HSE06 gives RuSi (No. 216) (remark: doubtful: it includes the strain energy of another functional's geometry) an energy relative to the CsCl type structure of 1057 meV/atom.